DFT results

| Crystal | Symmetry | Case | Method | Remark | Substitutional energy [eV] |
|---|---|---|---|---|---|
| ZnNi2Se4 | I41/amd, no. 141 | Ga-on-Zn substitution, 1 in 4 | DFT-HSE06 | doubtful: it includes the strain energy of another functional's geometry | 0.1 |
| L12 Fe3Pt | Pm-3m | Cu substituting for Fe, 1 in 24 | DFT-r2SCAN | doubtful: the cells may differ in a second way, such as a distortion that only some of them made, so their differences needn't come from the stated change | -0.1 |